Simulation summary

Mn2N3Sr [#63], under biaxial strain of -0.75% in the (010) plane by r2SCAN → atomic volume 14 A^3/atom
BGa3N3Sb [#8], pressure: 9 GPa by r2SCAN → atomic volume 13 A^3/atom
Cr3Ge2V3 [#155] by r2SCAN+rVV10 → atomic volume 12 A^3/atom
Ga4In3PtSr2 [#115] by optB88-vdW → atomic volume 24 A^3/atom